Calculated properties

Calculations on the C-C pair (C_O–C_O) in hafnium oxide (HfO2) (Pca21) (minimum-energy configuration at every charge state) with HSE (remark: the supercell may bias an open shell's anisotropy; not checked against measurements) yield a dE_f/dε_∥ ((001) biaxial strain, tension positive, charge state +1, EF = E_VBM) of -332 meV/% and a strain derivative of the defect formation energy under uniaxial tension along [100], charge state +1, Fermi level at the VBM of -136 meV/%.
With DD-r²SCAN, we obtain for the F-B pair (F_i–B_Si) in alpha-quartz SiO2 (minimum-energy configuration at every charge state) (remark: the supercell may bias an open shell's anisotropy; not checked against measurements) a dE_f/dε_∥ ((001) biaxial strain, tension positive, charge state -1, EF = E_VBM) of -16 meV/%, a rate of change of the formation energy with uniaxial-stress tensile strain along [100], q = -1, Fermi energy at the valence band edge, lowest value over orientations of -29 meV/% and a max ∂E_form/∂ε for [100] uniaxial stress, tension positive, maximum taken over orientations, charge state q = -1, εF = VBM of 10 meV/%.
Calculations on Mg on Al's site in θ-Al2O3 (C2/m) (in its lowest form at each charge) with HSE (remark: the supercell may bias an open shell's anisotropy; not checked against measurements) yield a dE_f/dε_∥ ((001) biaxial strain, tension positive, charge state +1, EF = E_VBM) of -137 meV/% and a strain derivative of the defect formation energy under uniaxial tension along [100], charge state +1, Fermi level at the VBM of -27 meV/%.
With DD-r²SCAN, we obtain for a Zn substitutional on Si (Zn_Si) in β-Si3N4 (minimum-energy configuration at every charge state) (remark: the supercell may bias an open shell's anisotropy; not checked against measurements) a dE_f/dε_∥ ((001) biaxial strain, tension positive, charge state -1, EF = E_VBM) of -251 meV/%, a rate of change of the formation energy with uniaxial-stress tensile strain along [100], q = -1, Fermi energy at the valence band edge, lowest value over orientations of -106 meV/% and a max ∂E_form/∂ε for [100] uniaxial stress, tension positive, maximum taken over orientations, charge state q = -1, εF = VBM of -19 meV/%.
Calculations on Rh on Ga's site in InGaZnO4 (P2/m) (with its cations ordered, in its lowest form at each charge) with HSE (remark: the supercell may bias an open shell's anisotropy; not checked against measurements) yield a dE_f/dε_∥ ((001) biaxial strain, tension positive, charge state +1, EF = E_VBM) of -3 meV/% and a strain derivative of the defect formation energy under uniaxial tension along [100], charge state +1, Fermi level at the VBM of 25 meV/%.